Calculated properties

2H-WSe2 (P63/mmc), N on Se's site next to P on Se's site, 2H polytype, at the measured lattice, charge 0 by r²SCAN -> Bader charge of one Se atom 3.5 Å from the defect center -0.52 e, Bader charge of one W atom 3.6 Å from the defect center 1.09 e, Bader charge of one Se atom 4.0 Å from the defect center -0.56 e, Se Bader charge averaged over 2 atoms located 4.3 Å from the center of the defect -0.56 e, Se Bader charge averaged over 2 atoms located 4.4 Å from the center of the defect -0.55 e, Bader charge of one Se atom 4.9 Å from the defect center -0.55 e
cubic BP (F-43m, No. 216), Se_P at the (111) CTB, rotational twin, charge state +1 by r2SCAN (VASP) -> Bader charge of Se at the site nearest the fault plane -0.8 e, minimum Se–B separation for the site nearest the fault plane 2.077 Å, distance of the Se atom from its nominal position when occupying the site nearest the fault plane 0.00 Å, Bader charge of Se far from the fault -0.8 e, shortest Se–B bond length far from the fault 2.074 Å, off-center displacement of Se far from the fault 0.00 Å
clean Ru(0001), Se atom (bonded to 2 H, and to Ru of the surface) of intact adsorbed H2Se, surface coverage 0.99 nm⁻² by r2SCAN on r2SCAN+rVV10 geometries (remark: at best metastable, as a reacted form is lower) -> Bader atomic charge q(Se) in the electronic ground state 0.25 e, atoms-in-molecules (AIM) charge on Se with the core vacancy present and its charge counted 0.13 e, Bader electrons gained by the adsorbate upon core-hole creation (overestimates the charge transfer) 0.74